Computed values

| Crystal | System | Method | Remark | Result |
|---|---|---|---|---|
| SiO₂ (amorphous, Si-CH₃ coverage 4.1 nm⁻²) | etch step (*O)2Si(CH3)2 + H2O(g) → (*O)2Si(CH3)(OH) + CH4(g) (H2O replacing CH3), at the Si that starts bonded to O at 1.64, O at 1.65, C at 1.84 and C at 1.85 Å, whose 1.85 Å bond breaks, 1.45 nm² cell | HSE06-D3(BJ)//r²SCAN+rVV10 with a CCSD(T) cluster correction | r2SCAN+rVV10 missed its lab check on barriers; may include the release of crowding strain; one patch of a glass that a learned potential made; one site of one small amorphous model | E_act (adsorbed reactants → TS) 2.47 eV; transition-state energy relative to the separated reactants 2.15 eV; energy barrier for the back reaction from the adsorbed product complex 3.62 eV |
| Si(111), with one F on each top Si atom | etch step (*Si)3SiF + MeOH(g) → (*Si)3Si(OCH3) + HF(g) (MeOH replacing F), 1.15 nm² cell | RPBE//r²SCAN+rVV10 | r2SCAN+rVV10 missed its lab check on barriers | E_act (adsorbed reactants → TS) 0.91 eV; transition-state energy relative to the separated reactants 1.27 eV; energy barrier for the back reaction from the adsorbed product complex 0.64 eV; overall activation barrier including desorption (largest uphill energy difference from any state to a later one) 1.27 eV |